DFT results

LiAlTe2 (space group I-42d), (110) surface, 15.7 Å film / GGA-PBEsol / surface energy γ: 0.40 J m-2
YScInN3 (space group Pmmn), (010) surface, 11.8 Å film / HISS (remark: doubtful: it includes the strain energy of another functional's geometry) / surface energy γ: 1.06 J m-2
Mg6Pd2Zn (space group P-3m1), (11-20) surface, 9.2 Å film / rev-vdW-DF2 (remark: doubtful: it includes the strain energy of another functional's geometry) / surface energy γ: 0.88 J m-2
hexagonal Ni3In (10-10) surface, t_film = 13.7 Å / HSE06 (remark: doubtful: it includes the strain energy of another functional's geometry) / surface energy γ: 1.07 J m-2
La2PtPd2 (space group Immm), (001) surface, 8.0 Å film / GGA-PBEsol / surface energy γ: 1.41 J m-2
Cu1 Hf4 Zn3 (110) surface (space group P4/mmm, no. 123), t_film = 11.4 Å / PET-OMAD-S (machine-learned potential) / surface energy γ: 1.87 J m-2
ZrCoSi (space group Pnma), (001) surface, 10.6 Å film / GGA-PBEsol / surface energy γ: 2.79 J m-2
Ge1 Mn2 (10-10) surface (space group P63/mmc, no. 194), t_film = 14.2 Å / GGA-PBEsol / surface energy γ: 2.07 J m-2